## grain-boundary diffusion of P along the (11-21)[1-100] symmetric tilt boundary of hcp Ru
PBEsol results
remark: the same calculation in r2SCAN missed its lab check
Q along [1-100] (formation + migration): 3.20 eV
Q along [11-2-6] (formation + migration): 3.35 eV
change in diffusion activation energy from bulk to boundary (direction of lowest activation energy): -0.76 eV
activation enthalpy of s·δ·D_gb relative to volume diffusion, lowest-energy direction: -1.91 eV

## partially F-terminated AlN(0001) (three F to every four top Al atoms), surface F atom (bonded to H and Al; donating an H bond to Br; level with the adsorbate-free surface's top heavy atom) beside reacted HBr (split into Br (on Al) and H (on F)), coverage 1.00 per nm²
r2SCAN on r2SCAN+rVV10 geometries results
remark: the slab has an unscreened polarization field; other products may be lower
ground-state Bader charge of F: -0.81 e
Bader atomic charge q(F) in the core-hole final state, hole charge counted: -0.04 e

## WSe2 monolayer supported on a polar α-In2Se3-like Ga2Se3 monolayer, 2×2 on √3×√3 cells, rotated by 30°, the polar layer strained to fit, the polar layer's dipole towards WSe2, which lies on its fourfold side
rev-vdW-DF2 results
remark: not checked against measurements
electrostatic potential step ΔV (upper minus lower vacuum): 1.063 V

## the gas-phase silylation VCl4 + SiH4 → V(SiH3)Cl3 + HCl
PW6B95-D3(BJ)//ωB97X-D3(BJ) results
remark: not checked against measurements
enthalpy of reaction at 298 K: 103.7 kJ/mol